Calculated properties

1. amorphous HfO2 with 6.7 OH per nm², reaction MoCl5 → MoCl4* + Cl* at a full inhibitor layer of (dimethylamino)trimethylsilane (bound by SiMe3(NMe2) + H* → SiC3H9* + C2H7N; 2.5 per nm²), less one molecule per cell,, 1.19 nm² cell, gas at 10 Pa: transition-state theory on optB88-vdW//r²SCAN+rVV10 (remark: not checked against measurements; one patch of a glass that a learned potential made; the product can fall back, so it assumes a further step that takes 1 s; with estimated vibrations) common logarithm of the net per-site reaction rate in s⁻¹ at 250 °C, competition from other reactions ignored -8.7, common logarithm of the net per-site reaction rate in s⁻¹ at 400 °C, competition from other reactions ignored -6.7, common logarithm of the net per-site reaction rate in s⁻¹ at 550 °C, competition from other reactions ignored -7.6
2. model native oxide of Cu: Cu2O(100), bridging OH coverage 5.6 per nm², reaction [C4H9S]* + Ru(EtCp)2 → EtCp* + [C4H9S]Ru(EtCp) (Ru(EtCp)2 = bis(ethylcyclopentadienyl)ruthenium) at a full inhibitor layer of butanethiol (bound by BuSH + OH* → C4H9S* + H2O; 5.6 per nm²), 1.43 nm² supercell, gas pressure 10 Pa: transition-state theory on optB88-vdW//r²SCAN+rVV10 (remark: not checked against measurements; a surface atom is drawn up, over an unknown barrier; an inhibitor lifts off the surface, over an unknown barrier; crowded by its periodic images; from a constrained structure, not a true saddle; the final products' energy is unknown; with estimated vibrations) common logarithm of the net per-site reaction rate in s⁻¹ at 150 °C, competition from other reactions ignored -65.3, common logarithm of the net per-site reaction rate in s⁻¹ at 250 °C, competition from other reactions ignored -52.9, common logarithm of the net per-site reaction rate in s⁻¹ at 350 °C, competition from other reactions ignored -44.4
3. hydroxylated monoclinic ZrO2(-111) facet bearing 4.5 bridging OH groups per square nanometer, reaction MoOF4 → MoOF3* + F*, 1.33 nm² supercell, gas pressure 10 Pa: transition-state theory on ωB97M-V//r²SCAN+rVV10 (remark: r2SCAN+rVV10 missed its lab check on sticking probabilities; includes a rearrangement of the surface; the product can fall back, so it assumes a further step that takes 1 s; with estimated vibrations) common logarithm of the net per-site reaction rate in s⁻¹ at 150 °C, competition from other reactions ignored -16.7, common logarithm of the net per-site reaction rate in s⁻¹ at 250 °C, competition from other reactions ignored -13.5, common logarithm of the net per-site reaction rate in s⁻¹ at 350 °C, competition from other reactions ignored -11.4, common logarithm of the net per-site reaction rate in s⁻¹ at 450 °C, competition from other reactions ignored -9.9
4. a-SiO2 (4.1 OH/nm²), reaction O-[C4H12NSi]* + MoOF4 → O-MoOF3* + [C4H12NSi]F at a full inhibitor layer of bis(dimethylamino)dimethylsilane (bound by SiMe2(NMe2)2 + H* → SiC4H12N* + C2H7N; 2.1 per nm²), 1.45 nm² supercell, gas pressure 10 Pa: transition-state theory on rev-vdW-DF2//r²SCAN+rVV10 (remark: not checked against measurements; one patch of a glass that a learned potential made; the slab has a lower form; with estimated vibrations) common logarithm of the net per-site reaction rate in s⁻¹ at 250 °C, competition from other reactions ignored -12.4, common logarithm of the net per-site reaction rate in s⁻¹ at 400 °C, competition from other reactions ignored -9.8, common logarithm of the net per-site reaction rate in s⁻¹ at 550 °C, competition from other reactions ignored -8.2
5. wurtzite CoO(0001) with 5.7 bridging OH per nm² (a model of cobalt's native oxide), reaction Hf(OiPr)4 → Hf(OiPr)3* + OiPr* (Hf(OiPr)4 = tetraisopropoxohafnium), 1.40 nm² cell, gas at 10 Pa: transition-state theory on rev-vdW-DF2//r²SCAN+rVV10 (remark: this method missed its lab check on sticking probabilities; includes a rearrangement of the surface; the product can fall back, so it assumes a further step that takes 1 s; the saddle may be that of another motion; this method nearly closes the oxide's gap; with estimated vibrations) common logarithm of the net per-site reaction rate in s⁻¹ at 150 °C, competition from other reactions ignored -2.7, common logarithm of the net per-site reaction rate in s⁻¹ at 250 °C, competition from other reactions ignored -2.1, common logarithm of the net per-site reaction rate in s⁻¹ at 350 °C, competition from other reactions ignored -1.9, common logarithm of the net per-site reaction rate in s⁻¹ at 450 °C, competition from other reactions ignored -3.6
6. a-Al2O3 (7.2 OH/nm²), reaction O-H* + Mo(NtBu)2(NMe2)2 → O-Mo(NtBu)2(NMe2)* + HNMe2 (Mo(NtBu)2(NMe2)2 = bis(tert-butylimido)bis(dimethylamido)molybdenum) at a full inhibitor layer of ethanol (bound by EtOH + OH* → C2H5O* + H2O; 5.4 per nm²), less one molecule per cell,, 1.11 nm² supercell, gas pressure 10 Pa: transition-state theory on HSE06-D3(BJ)//r²SCAN+rVV10 (remark: not checked against measurements; crowded by its periodic images; from a constrained structure, not a true saddle; one patch of a glass that a learned potential made; the slab has a lower form; the top may be a constrained point on the way into the layer; with estimated vibrations) common logarithm of the net per-site reaction rate in s⁻¹ at 150 °C, competition from other reactions ignored -24.3, common logarithm of the net per-site reaction rate in s⁻¹ at 250 °C, competition from other reactions ignored -21.2, common logarithm of the net per-site reaction rate in s⁻¹ at 350 °C, competition from other reactions ignored -19.0
7. a-TiO2 (4.1 OH/nm²), reaction O-H* + Ru(EtCp)2 → O-Ru(EtCp)* + EtCpH (Ru(EtCp)2 = bis(ethylcyclopentadienyl)ruthenium) at a full inhibitor layer of 3-hexyne (bound by hexyne + H* → C6H11*; 2.7 per nm²), less one molecule per cell,, 1.46 nm² supercell, gas pressure 10 Pa: transition-state theory on r²SCAN+rVV10 (remark: not checked against measurements; an unconfirmed saddle; one patch of a glass that a learned potential made; the separated products may be too high; with estimated vibrations) common logarithm of the net per-site reaction rate in s⁻¹ at 150 °C, competition from other reactions ignored -15.9, common logarithm of the net per-site reaction rate in s⁻¹ at 250 °C, competition from other reactions ignored -13.2, common logarithm of the net per-site reaction rate in s⁻¹ at 350 °C, competition from other reactions ignored -11.3
8. a-Si3N4 with 4.3 NH2/nm² and 4.3 NH/nm², reaction [C11H19O2]* + RuO4 → [C11H19O2]O2RuO2* at a full inhibitor layer of 2,2,6,6-tetramethyl-3,5-heptanedione (enol) (bound by Hthd + NH2* → C11H19O2* + NH3; 1.7 per nm²), less one molecule per cell,, 1.16 nm² supercell, gas pressure 10 Pa: transition-state theory on HSE06-D3(BJ)//r²SCAN+rVV10 (remark: not checked against measurements; its edge-sharing tetrahedra may be unusually reactive; one patch of a glass that a learned potential made; the product can fall back, so it assumes a further step that takes 1 s; the reference layer relaxed to a lower form; the slab has a lower form; with estimated vibrations) common logarithm of the net per-site reaction rate in s⁻¹ at 150 °C, competition from other reactions ignored 3.4, common logarithm of the net per-site reaction rate in s⁻¹ at 250 °C, competition from other reactions ignored 2.8, common logarithm of the net per-site reaction rate in s⁻¹ at 350 °C, competition from other reactions ignored 2.5
9. clean W(110), reaction Mo(CO)6 → Mo(CO)5* + CO* at a full inhibitor layer of 1-hexyne (bound by BuCCH → C6H9* + ½ H2; 5.4 per nm²), 1.48 nm² supercell, gas pressure 10 Pa: transition-state theory on rev-vdW-DF2//r²SCAN+rVV10 (remark: not checked against measurements; from a constrained structure, not a true saddle; the final products' energy is unknown; with estimated vibrations) common logarithm of the net per-site reaction rate in s⁻¹ at 150 °C, competition from other reactions ignored -55.8, common logarithm of the net per-site reaction rate in s⁻¹ at 250 °C, competition from other reactions ignored -45.6, common logarithm of the net per-site reaction rate in s⁻¹ at 350 °C, competition from other reactions ignored -38.7
10. clean Ru(0001), reaction HfCl4 → HfCl3* + Cl* at a full inhibitor layer of iodoethane (bound by EtI → C2H4* + I* + ½ H2; 2.5 per nm²), 1.57 nm² supercell, gas pressure 10 Pa: transition-state theory on rev-vdW-DF2//r²SCAN+rVV10 (remark: not checked against measurements; an unconfirmed saddle; the inhibitors move aside, over an unknown barrier; the product can fall back, so it assumes a further step that takes 1 s; with estimated vibrations) common logarithm of the net per-site reaction rate in s⁻¹ at 150 °C, competition from other reactions ignored -9.1, common logarithm of the net per-site reaction rate in s⁻¹ at 250 °C, competition from other reactions ignored -9.8, common logarithm of the net per-site reaction rate in s⁻¹ at 350 °C, competition from other reactions ignored -10.4
11. bare Cu(111), reaction [C2F3O2]* + HfCl4 → Cl* + [C2F3O2]HfCl3* at a full inhibitor layer of CF3COOH (bound by CF3COOH → C2O2F3* + ½ H2; 6.1 per nm²), 1.48 nm² cell, gas at 10 Pa: transition-state theory on r²SCAN+rVV10 (remark: not checked against measurements; a chelated product may be lower; from a constrained structure, not a true saddle; the top may be a constrained point on the way into the layer; with estimated vibrations) common logarithm of the net per-site reaction rate in s⁻¹ at 150 °C, competition from other reactions ignored -14.4, common logarithm of the net per-site reaction rate in s⁻¹ at 250 °C, competition from other reactions ignored -11.6, common logarithm of the net per-site reaction rate in s⁻¹ at 350 °C, competition from other reactions ignored -9.8
12. clean Si(100)-p(2×2) with buckled dimers, reaction PH3 → PH2* + H*, 1.18 nm² supercell, gas pressure 10 Pa: transition-state theory on HSE06-D3(BJ)//r²SCAN+rVV10 (remark: r2SCAN+rVV10 missed its lab check on sticking probabilities; a by-product's leaving isn't counted; a lower path may exist; the product can fall back, so it assumes a further step that takes 1 s) common logarithm of the net per-site reaction rate in s⁻¹ at 150 °C, competition from other reactions ignored 4.6, common logarithm of the net per-site reaction rate in s⁻¹ at 250 °C, competition from other reactions ignored 4.6, common logarithm of the net per-site reaction rate in s⁻¹ at 350 °C, competition from other reactions ignored 4.5, common logarithm of the net per-site reaction rate in s⁻¹ at 450 °C, competition from other reactions ignored 3.7
13. clean TiN(100), reaction RuCp2 → C10H9Ru* + H* (by C-H scission, on the surface's metal atoms; RuCp2 = bis(cyclopentadienyl)ruthenium) at a full inhibitor layer of pyridine (bound by pyridine → C5H4N* + ½ H2; 4.5 per nm²), 1.78 nm² supercell, gas pressure 10 Pa: transition-state theory on optB88-vdW//r²SCAN+rVV10 (remark: not checked against measurements; from a constrained structure, not a true saddle; other bonds change too; the final products' energy is unknown; with estimated vibrations) common logarithm of the net per-site reaction rate in s⁻¹ at 150 °C, competition from other reactions ignored -46.3, common logarithm of the net per-site reaction rate in s⁻¹ at 250 °C, competition from other reactions ignored -37.4, common logarithm of the net per-site reaction rate in s⁻¹ at 350 °C, competition from other reactions ignored -31.3
14. amorphous WO3 with 4.1 OH/nm² (model of the native oxide on W), reaction [C4H9O3P]H* + Ru(EtCp)2 → [C4H9O3P]Ru(EtCp)* + EtCpH (Ru(EtCp)2 = bis(ethylcyclopentadienyl)ruthenium) at a full inhibitor layer of butylphosphonic acid (bound by BuPO3H2 + OH* → PC4H10O3* + H2O; 1.4 per nm²), 1.46 nm² supercell, gas pressure 10 Pa: transition-state theory on r²SCAN+rVV10 (remark: not checked against measurements; its electronic state is in doubt; may be too low, as electrons probably enter the slab's coarsely sampled conduction band; one patch of a glass that a learned potential made; with estimated vibrations) common logarithm of the net per-site reaction rate in s⁻¹ at 150 °C, competition from other reactions ignored -19.9, common logarithm of the net per-site reaction rate in s⁻¹ at 250 °C, competition from other reactions ignored -16.2, common logarithm of the net per-site reaction rate in s⁻¹ at 350 °C, competition from other reactions ignored -13.8
15. a-InGaZnO4 (6.9 OH/nm²), reaction OH* + aniline → NHPh* + H2O, 1.16 nm² supercell, gas pressure 10 Pa: transition-state theory on r²SCAN+rVV10 (remark: this method missed its lab check on sticking probabilities; one patch of a glass that a learned potential made; other bonds change too; the slab has a lower form) common logarithm of the net per-site reaction rate in s⁻¹ at 150 °C, competition from other reactions ignored -0.1, common logarithm of the net per-site reaction rate in s⁻¹ at 250 °C, competition from other reactions ignored 0.6, common logarithm of the net per-site reaction rate in s⁻¹ at 350 °C, competition from other reactions ignored 0.9, common logarithm of the net per-site reaction rate in s⁻¹ at 450 °C, competition from other reactions ignored 1.1
16. clean Co(0001), reaction Ru(tmm)(CO)3 → C7H5O3Ru* + H* (by C-H scission; Ru(tmm)(CO)3 = tricarbonyl(trimethylenemethane)ruthenium) at a full inhibitor layer of (dimethylamino)trimethylsilane (bound by SiMe3(NMe2) → SiC5H14N* + ½ H2; 2.0 per nm²), less one molecule per cell,, 1.47 nm² supercell, gas pressure 10 Pa: transition-state theory on optB88-vdW//r²SCAN+rVV10 (remark: not checked against measurements; an unconfirmed saddle; assumes that the H is carried off; no path to this product was searched; with estimated vibrations) common logarithm of the net per-site reaction rate in s⁻¹ at 150 °C, competition from other reactions ignored 4.2, common logarithm of the net per-site reaction rate in s⁻¹ at 250 °C, competition from other reactions ignored 4.2, common logarithm of the net per-site reaction rate in s⁻¹ at 350 °C, competition from other reactions ignored 4.1